Computed values

* TiHf$_{2}$TaSi$_{4}$ (#47): PET-OMat-S (machine-learned potential) lowest ω$_{opt}$(Γ) (< 0 if imaginary) -25.96 cm-1